DFT results

With revPBE, we obtain for ordered Sc0.5In0.5N (P-4m2, tetragonal) a directionally averaged hole effective mass (harmonic mean) of 1.166 m0, a G_VRH of 43.64 GPa, a modulus of elasticity (Hill average) of 117.0 GPa, an elastic stiffness constant C11 of 204.8 GPa and an elastic stiffness constant C12 of 59.60 GPa.

With r2SCAN, we obtain for BiTaSc2O8 (I-4, tetragonal) (on the lattice of Sc2TaNbO8) a directionally averaged hole effective mass (harmonic mean) of 1.818 m0.